With r2SCAN, we obtain for hcp Co [P63/mmc] (at 300 K) a frequency at which the normalised accumulated lattice thermal conductivity reaches 50% of 161 cm⁻¹ and a frequency at which the normalised accumulated lattice thermal conductivity reaches 90% of 218 cm⁻¹.
Calculations on GeSi [Pmma] (at a temperature of 300 K) with r2SCAN yield a frequency at which the normalised accumulated lattice thermal conductivity reaches 50% of 61 cm⁻¹ and a frequency at which the normalised accumulated lattice thermal conductivity reaches 90% of 152 cm⁻¹.
Calculations on NiSiTe [Pca2$_1$] (at a temperature of 300 K) with r2SCAN yield a frequency at which the normalised accumulated lattice thermal conductivity reaches 50% of 61 cm⁻¹ and a frequency at which the normalised accumulated lattice thermal conductivity reaches 90% of 130 cm⁻¹.
With r2SCAN, we obtain for AuRhSnS$_3$ [Cmcm] (at a temperature of 300 K) a frequency at which the normalised accumulated lattice thermal conductivity reaches 50% of 36 cm⁻¹ and a frequency at which the normalised accumulated lattice thermal conductivity reaches 90% of 193 cm⁻¹.
With r2SCAN, we obtain for BaLa2PtO5 [P4/mbm] (at 600 K) a frequency at which the normalised accumulated lattice thermal conductivity reaches 50% of 61 cm⁻¹ and a frequency at which the normalised accumulated lattice thermal conductivity reaches 90% of 365 cm⁻¹.
With r2SCAN+U, we obtain for orthorhombic VPO$_4$ [Cmcm] (at a temperature of 600 K) a frequency at which the normalised accumulated lattice thermal conductivity reaches 50% of 113 cm⁻¹ and a frequency at which the normalised accumulated lattice thermal conductivity reaches 90% of 278 cm⁻¹.
With r2SCAN, we obtain for wadeite-type Rb$_2$SnSi$_3$O$_9$ (at a temperature of 300 K) a frequency at which the normalised accumulated lattice thermal conductivity reaches 50% of 50 cm⁻¹ and a frequency at which the normalised accumulated lattice thermal conductivity reaches 90% of 237 cm⁻¹.
With r2SCAN, we obtain for BaSb$_2$B$_4$O$_{12}$ [C2/c] (at a temperature of 300 K) a frequency at which the normalised accumulated lattice thermal conductivity reaches 50% of 57 cm⁻¹ and a frequency at which the normalised accumulated lattice thermal conductivity reaches 90% of 211 cm⁻¹.
Calculations on CuGaTeS [I212121] (at 300 K) with r2SCAN yield a frequency at which the normalised accumulated lattice thermal conductivity reaches 50% of 36 cm⁻¹ and a frequency at which the normalised accumulated lattice thermal conductivity reaches 90% of 58 cm⁻¹.
Calculations on SrAs [P-62m] (at 300 K) with r2SCAN+rVV10 yield a frequency at which the normalised accumulated lattice thermal conductivity reaches 50% of 60 cm⁻¹ and a frequency at which the normalised accumulated lattice thermal conductivity reaches 90% of 117 cm⁻¹.
With r2SCAN, we obtain for CuAu-ordered GaAlAs$_2$ (at a temperature of 300 K) a frequency at which the normalised accumulated lattice thermal conductivity reaches 50% of 61 cm⁻¹ and a frequency at which the normalised accumulated lattice thermal conductivity reaches 90% of 119 cm⁻¹.
Calculations on Ba3PtS2 [Immm] (at 300 K) with r2SCAN+rVV10 yield a frequency at which the normalised accumulated lattice thermal conductivity reaches 50% of 37 cm⁻¹ and a frequency at which the normalised accumulated lattice thermal conductivity reaches 90% of 84 cm⁻¹.
Calculations on CuBSe$_2$ [C2/m] (at a temperature of 300 K) with r2SCAN yield a frequency at which the normalised accumulated lattice thermal conductivity reaches 50% of 57 cm⁻¹ and a frequency at which the normalised accumulated lattice thermal conductivity reaches 90% of 155 cm⁻¹.
Calculations on Hf7TiO16 [P-1] (at 300 K) with r2SCAN yield a frequency at which the normalised accumulated lattice thermal conductivity reaches 50% of 58 cm⁻¹ and a frequency at which the normalised accumulated lattice thermal conductivity reaches 90% of 173 cm⁻¹.
With r2SCAN, we obtain for Sr$_2$Cu$_2$ZrSe$_5$ [C2/m] (at a temperature of 300 K) a frequency at which the normalised accumulated lattice thermal conductivity reaches 50% of 43 cm⁻¹ and a frequency at which the normalised accumulated lattice thermal conductivity reaches 90% of 106 cm⁻¹.
Calculations on Y$_2$BiIrO$_8$ [Cmmm] (at a temperature of 300 K) with r2SCAN yield a frequency at which the normalised accumulated lattice thermal conductivity reaches 50% of 67 cm⁻¹ and a frequency at which the normalised accumulated lattice thermal conductivity reaches 90% of 160 cm⁻¹.
Calculations on InGa7N8 [Cm] (at 300 K) with r2SCAN yield a frequency at which the normalised accumulated lattice thermal conductivity reaches 50% of 80 cm⁻¹ and a frequency at which the normalised accumulated lattice thermal conductivity reaches 90% of 202 cm⁻¹.
With r2SCAN+U, we obtain for ZnMn$_2$F$_6$ [P4$_2$/mnm] (at a temperature of 300 K) a frequency at which the normalised accumulated lattice thermal conductivity reaches 50% of 75 cm⁻¹ and a frequency at which the normalised accumulated lattice thermal conductivity reaches 90% of 191 cm⁻¹.
Calculations on SmBr$_3$ [Cmcm] (at a temperature of 300 K) with r2SCAN+rVV10 yield a frequency at which the normalised accumulated lattice thermal conductivity reaches 50% of 40 cm⁻¹ and a frequency at which the normalised accumulated lattice thermal conductivity reaches 90% of 111 cm⁻¹.
With r2SCAN, we obtain for Sr$_3$GeO$_5$ [P4/ncc] (at a temperature of 300 K) a frequency at which the normalised accumulated lattice thermal conductivity reaches 50% of 53 cm⁻¹ and a frequency at which the normalised accumulated lattice thermal conductivity reaches 90% of 155 cm⁻¹.
Calculations on KAuO$_2$ [Pmmm] (at a temperature of 300 K) with r2SCAN yield a frequency at which the normalised accumulated lattice thermal conductivity reaches 50% of 96 cm⁻¹ and a frequency at which the normalised accumulated lattice thermal conductivity reaches 90% of 241 cm⁻¹.
With r2SCAN+rVV10, we obtain for Cu$_2$CdSnTe$_3$Se [Cm] (at a temperature of 300 K) a frequency at which the normalised accumulated lattice thermal conductivity reaches 50% of 26 cm⁻¹ and a frequency at which the normalised accumulated lattice thermal conductivity reaches 90% of 67 cm⁻¹.
With r2SCAN, we obtain for SrPt(BO$_3$)$_2$ [R$\bar{3}$] (at a temperature of 600 K) a frequency at which the normalised accumulated lattice thermal conductivity reaches 50% of 69 cm⁻¹ and a frequency at which the normalised accumulated lattice thermal conductivity reaches 90% of 165 cm⁻¹.
Calculations on Co2Al9 [P21/c] (at 600 K) with r2SCAN yield a frequency at which the normalised accumulated lattice thermal conductivity reaches 50% of 78 cm⁻¹ and a frequency at which the normalised accumulated lattice thermal conductivity reaches 90% of 190 cm⁻¹.